{"compound": "Mg3Mn3Se4Te2", "space_group": "P3m1", "system": "+1% isotropic strain within the (0001) plane", "method": "DFT (PBEsol)", "remark": "not the ground state", "magnetic moment [μB per atom]": 1.24}
{"compound": "Bi2STeI2", "space_group": "P3m1", "method": "rVV10", "formation energy [eV per atom]": -0.57}
{"compound": "CaAl2As2", "space_group": "R-3m", "method": "SevenNet-0 (machine-learned potential)", "elastic constant C44 [GPa]": 22.16, "Poisson's ratio (Hill average)": 0.291, "longitudinal speed of sound in a polycrystal [km/s]": 5.013, "transverse speed of sound in a polycrystal [km/s]": 2.723, "elastic Debye temperature [K]": 314.7}
{"compound": "Nb2Ru3Sn2", "space_group": "R3m", "method": "MACE-MPA-0 (machine-learned potential)", "lowest optical phonon at the zone centre (negative if imaginary) [cm⁻¹]": 110.8}
{"compound": "Nb3CN2", "space_group": "P-62m", "method": "HISS", "calculated band gap [eV]": 0.00}
{"compound": "Hf2MnNi", "space_group": "Immm", "method": "DFT (r2SCAN)", "density [g/cm³]": 12.53, "mean distance to the nearest neighbour [Å]": 2.725, "mean distance from Ni to its 8 nearest neighbours [Å]": 2.726}
{"compound": "SrSnF6", "space_group": "Fm-3m", "method": "PBEsol+D3(BJ)", "calculated smallest direct gap [eV]": 5.612}
{"compound": "CdIn2TeSSe2", "space_group": "P1", "method": "r2SCAN+D3(BJ)", "calculated band gap [eV]": 1.38}
{"compound": "Ca3Nb2O8", "space_group": "C2/m", "method": "HISS+SOC", "calculated band gap [eV]": 6.47}
{"compound": "Pt4GeSi", "space_group": "P4/mmm", "method": "DFT (PBEsol)", "elastic constant C33 [GPa]": 241.5, "elastic constant C44 [GPa]": 57.29, "Drude plasma energy (mean over directions) [eV]": 7.010, "Drude plasma energy (in the basal plane) [eV]": 5.784, "Drude plasma energy (along c) [eV]": 8.973, "resistivity times mean free path, ρλ (mean over directions) [10⁻¹⁶ Ω m²]": 11.47}
{"compound": "ZrMnPt", "space_group": "P4/nmm", "method": "DFT (r2SCAN)", "remark": "not the ground state", "density [g/cm³]": 10.58, "mean distance to the nearest neighbour [Å]": 2.784, "lattice constant a [Å]": 3.383, "lattice constant c [Å]": 9.357, "mean distance from the Mn site to its 14 nearest neighbours [Å]": 2.971}
{"compound": "ScPdCuGe2", "space_group": "I-4m2", "system": "-2.4% biaxial strain in the (001) plane", "method": "DFT (r2SCAN)", "strain normal to the (001) plane [%]": 2.363}